First-principles data

| crystal | case | functional | remark | passivation reaction energy (negative if exothermic) exchanging atoms with Si and α-Ga (Fermi level at mid-gap of In0.5Ga0.5As) [eV] |
|---|---|---|---|---|
| Ga dangling bond (backed by three As) with Si in place of the Ga near the interface of Al2O3 on In0.5Ga0.5As(110) | 0.8 Å into the In0.5Ga0.5As from interface 2, the lower (110) face of In0.5Ga0.5As against Al2O3 | r2SCAN | one site in one model; not checked against measurements | 1.22 |